DFT results

## Mg₂Ga₂O₅ [P2₁/m]
DFT-r2SCAN results
density ρ: 4.93 g cm⁻³
decomposition energy (negative if stable): 25 meV/atom
E_coh per atom: 5.09 eV per atom

## Th₂V₃Tc [R3̄m]
DFT-r2SCAN results
density ρ: 10.20 g cm⁻³
decomposition energy (negative if stable): 237 meV/atom
E_coh per atom: 5.33 eV per atom
Fermi-level density of states: 0.89 per eV per atom

## Cu2TaO3 [P2/c]
DFT-r2SCAN results
density ρ: 8.24 g cm⁻³
decomposition energy (negative if stable): 53 meV/atom
E_coh per atom: 5.92 eV per atom
Fermi-level density of states: 0.13 per eV per atom

## Yb₃Mg₂Si₃ [Cmcm]
DFT-r2SCAN results
density ρ: 6.15 g cm⁻³
E_coh per atom: 3.46 eV per atom
Fermi-level density of states: 1.057 per eV per atom

## Pt₂VO₇ [P1̄], nonmagnetic calculation
r2SCAN+rVV10 results
density ρ: 8.81 g cm⁻³
E_coh per atom: 4.93 eV per atom
Fermi-level density of states: 0.529 per eV per atom

## Mn3InGaAs4 [Pm]
r2SCAN+rVV10 results
density ρ: 6.13 g cm⁻³
decomposition energy (negative if stable): 45 meV/atom
E_coh per atom: 3.51 eV per atom
Fermi-level density of states: 0.33 per eV per atom

## Zn₂MnSnO₆ [P222₁]
r2SCAN+U+rVV10 results
density ρ: 5.92 g cm⁻³
decomposition energy (negative if stable): 58 meV/atom

## MgZn₂P₂ [P3̄m1]
DFT-r2SCAN results
density ρ: 4.18 g cm⁻³
decomposition energy (negative if stable): -27 meV/atom
E_coh per atom: 2.77 eV per atom

## Zr₅Pt₃C [P6₃/mcm]
DFT-r2SCAN results
density ρ: 10.93 g cm⁻³
decomposition energy (negative if stable): 55 meV/atom
E_coh per atom: 6.91 eV per atom
Fermi-level density of states: 0.85 per eV per atom

## LaPtNbO6 [P21/c]
DFT-r2SCAN results
density ρ: 7.48 g cm⁻³
decomposition energy (negative if stable): 46 meV/atom
E_coh per atom: 6.12 eV per atom

## MgSc₂HfSe₆ [C2/m], nonmagnetic calculation
r2SCAN+rVV10 results
density ρ: 5.33 g cm⁻³
E_coh per atom: 5.04 eV per atom

## Mo₃Fe [Pm3̄n]
DFT-r2SCAN results
density ρ: 9.65 g cm⁻³
decomposition energy (negative if stable): 87 meV/atom
E_coh per atom: 5.30 eV per atom
Fermi-level density of states: 0.55 per eV per atom